Task: estimate the WC result for a two-dimensional (2D) nanosheet of Sc2Se3 (bilayer, parallel stacking, Se over Se).
Answer: electron affinity 5.0 eV

Task: estimate the r2SCAN+D3(BJ) result for a two-dimensional (2D) nanosheet of Sb2S2Te.
Answer: electron affinity 4.8 eV

Task: estimate the sX-LDA result for a two-dimensional (2D) nanosheet of Pb2Bi2S5 (180°-twisted bilayer, S-on-S stacking) (remark: doubtful: the run may have ended in a false, metastable or unconverged electronic or spin state).
Answer: electron affinity 5.5 eV

Task: estimate the rev-vdW-DF2 result for a two-dimensional (2D) nanosheet of PbAt2 (bilayer, parallel stacking, At above subsurface At).
Answer: electron affinity 4.1 eV